First-principles data

Task: estimate the LDA result for ZrVMoGa4 in I-4m2, tetragonal (remark: doubtful: it includes the strain energy of another functional's geometry).
Answer: formation energy per atom -0.41 eV atom⁻¹

Task: estimate the HSE06 result for AuGaClBr3 in P1, triclinic (remark: doubtful: it includes the strain energy of another functional's geometry).
Answer: formation energy per atom -0.79 eV atom⁻¹